Simulation summary

NaIn2GaI4 (space group P2/m) was studied in GAM, where its theoretical lowest direct bandgap equals 1.849 eV. Within HSE06 hybrid DFT, Cl2O2Pb2Zn (space group C2/m, #12) (+1.5% isotropic strain within the (001) plane) is found to have a theoretical band gap of 3.47 eV. Within HSE06 hybrid DFT, Na2LaSbSe4 (space group P2/m) is found to have a theoretical lowest direct bandgap of 1.989 eV. Within r²SCAN-L, Ag2AlZn5 (space group I4/mmm, #139) (I4mm before relaxation) (remark: doubtful: it includes the strain energy of another functional's geometry) is found to have an E_f of 0.05 eV per atom. Within HSE06 hybrid DFT, BaLaZnNbO6 (space group P1) is found to have a theoretical lowest direct bandgap of 4.894 eV. CoPtSn (space group C2/m, #12) was studied in DFT (PBEsol) (remark: without LO-TO splitting), where its ω_max(Γ) equals 222 cm-1. Within r2SCAN meta-GGA, Ba2GeSiTe6 (space group P-1, #2) (P-1-type order, 0% pairs of dissimilar atoms) is found to have an average volume per atom of 38.1 Å3/atom. O5PdS2 (space group C2/c, #15) was studied in HSE06 hybrid DFT, where its theoretical lowest direct bandgap equals 2.381 eV. Within HISS, C5H5NS3 (space group P-1, #2) is found to have a theoretical lowest direct bandgap of 2.853 eV and a hole eff. mass (directional harmonic avg.) of 2.452 m_0. NbSe2Te2Zr (space group P3m1, #156) was studied in rVV10, where its DOS near EF (about ±0.2 eV) equals 0.615 states/eV per atom. Within r2SCAN meta-GGA, Pb4MnSe2Te3 (space group I4mm) (-2.4% biaxial strain in the (001) plane) (remark: not the ground state) is found to have a net magnetization of 0.50 μB per atom. Within r2SCAN meta-GGA, C4Ta3 (space group Immm, #71) (remark: doubtful: the cell's symmetry or starting geometry may have kept it from a lower structure) is found to have a mass per unit volume of 13.44 g cm⁻³, an average distance from each atom to its closest neighbor of 1.992 angstrom, a unit cell dimension a of 2.943 angstrom, a lattice parameter b of 3.834 angstrom, a cell length c of 12.94 angstrom and an average first-shell bond length around the C site of 2.047 angstrom. Within rMS-RPBEl, Al4Ni7Y (space group Pm, #6) (remark: doubtful: it includes the strain energy of another functional's geometry) is found to have an E_f of -0.47 eV per atom. Within r²SCAN+rVV10, HfS3Se5Sn3 (space group P3m1, #156) (-2% isotropic strain within the (0001) plane) is found to have a unit cell dimension a of 3.677 angstrom, a cell length c of 24.85 angstrom, a mass per unit volume of 5.854 g cm⁻³, an average distance from each atom to its closest neighbor of 2.618 angstrom, a min. S–1NN distance of 2.537 angstrom and a maximum distance from S to its first-shell neighbors of 2.580 angstrom. Within GLLB-SC, F6GaK2Li (space group Fm-3m, #225) is found to have an effective mass of electrons of 0.83 m_0. SbS (space group P-3m1) (on the lattice of BiS) was studied in r²SCAN+D3(BJ), where its DOS near EF (about ±0.4 eV) equals 0.114 states/eV per atom.